Calculated properties

one As solute atom at a substitutional site 4.0 Å under the FM Ni(111) surface / RPBE on rescaled rev-vdW-DF2 geometries (remark: the same calculation in rev-vdW-DF2 missed its lab check on pure metals) / substitution energy (As taken from gaseous AsH3 minus 3/2 H2, Ni returned to ferromagnetic solid Ni): -0.74 eV
clean (100) surface of MgO, surface Mg atom (bonded to 5 O, and to O of the adsorbate; 0.1 Å above the adsorbate-free surface's top heavy atom; one of 2 alike) beside reacted acetic acid (split into C2H3O2 (on Mg) and H (on O)), coverage 0.71 per nm² / PBEsol ΔSCF on r²SCAN+rVV10 geometries (remark: other products may be lower) / core-level Mg 2p3/2 binding-energy shift (relative to the substrate's own line): 0.64 eV
the reaction CH3NC(CH2)NCH2* → CH3NC(CH2)N* + CH2* on Si-terminated NiSi2(111) / optB88-vdW//rev-vdW-DF2 (remark: not checked against measurements) / reaction energy (each species adsorbed separately): 0.11 eV
amorphous HfO2 between TiN(001) electrodes with 5.2 more O per nm², N atom (bonded to 6 Ti at 2.08 to 2.16 Å; 3.0 Å from the defect's centre; 2.2 Å into the electrode from the electrode's outer plane) at an N vacancy (4.3 Å into the electrode from the electrode's outer plane) in a stack / r²SCAN ΔSCF (remark: atoms' shifts narrowly missed their lab check; one small model of the interface; the stack has a lower, rebuilt form; includes a wider rearrangement of the stack) / core-level N 1s binding-energy shift (relative to the same atom without the defect): 0.43 eV
gaseous RuCl3, name: ruthenium trichloride / binary-encounter-Bethe (BEB) theory on Hartree-Fock orbitals with an ωB97M-V threshold (remark: not checked against measurements; Hartree-Fock's electronic state may differ from DFT's) / peak total electron-impact ionization cross section: 13.2 Å² / electron energy at the peak of the ionization cross section: 74 eV
wurtzite Al0.75Sc0.25N with 8.33% B on the cation sublattice, (0001) film at -1% biaxial strain, one quasi-random Al32Sc12B4N48 cell / DFT (PBEsol) (remark: the same calculation in r2SCAN+rVV10 missed its lab check) / optical permittivity perpendicular to c: 5.34 / optical permittivity along c: 5.57
amorphous HfO2 with 6.7 OH per nm², 2,2,6,6-tetramethyl-3,5-heptanedione (enol) adsorbed, 2.39 nm² cell / ωB97M-V//r²SCAN+rVV10 (remark: not checked against measurements; one patch of a glass that a learned potential made) / molecular adsorption energy (negative if bound): -1.76 eV
gas-phase reaction Si(OCH3)3(CH2CH2CH3) + HOSiH2OSiH2OH → Si(OCH3)2(CH2CH2CH3)(OSiH2OSiH2OH) + CH3OH, second reactant: a molecular model of a pair of neighbouring silanols; surface modeled: silica / ωB97M-V//ωB97X-D3(BJ) / Eckart tunneling factor at the highest transition state (100 °C): 1.4 / Eckart tunneling factor at the highest transition state (200 °C): 1.2 / Eckart tunneling factor at the highest transition state (300 °C): 1.2 / Eckart tunneling factor at the highest transition state (400 °C): 1.1